Computed values

According to DFT (r2SCAN), Ca3Y3P3TeS2 [Cm] has a harmonic average of the effective mass of holes over crystal directions of 0.595 m_0, an isotropic shear modulus μ (Hill approximation) of 45.82 GPa, a Hill-averaged Young's modulus of 111.4 GPa, an energy of mixing ΔE_mix (reference states: CaYPTe and CaYPS, both in space group R3m) of 24.41 meV/atom, a Poisson's ratio from the Hill-averaged bulk and shear moduli of 0.216 and a polycrystalline longitudinal elastic wave velocity vl of 5.803 km/s. According to hybrid DFT (HSE06), a rhombohedral MgYSc2Zn4(10-10) slab [R-3m] (slab thickness = 4.1 Å) has a calculated band gap of 0.00 eV.